UAc3Na3S8 [R-3m]; r²SCAN+rVV10; magnitude of the U spin magnetic moment with spin-orbit coupling: 1.78 μ_B; total spin magnetic moment with spin-orbit coupling: 1.89 μB per formula unit